Calculations on tetragonal zircon BiVO4 (space group I41/amd) with r2SCAN yield an elastic constant C13 of 90.59 GPa, an elastic constant C33 of 286.1 GPa, an elastic constant C44 of 37.01 GPa, a Poisson's ratio (Hill average) of 0.363, a longitudinal speed of sound in a polycrystal of 5.306 km/s and a transverse speed of sound in a polycrystal of 2.458 km/s.
Calculations on Ta4Fe2NiPtSn4 (space group No. 82) with MACE-MPA-0 (machine-learned potential) yield a lowest optical phonon at the zone centre (negative if imaginary) of 80.13 cm⁻¹.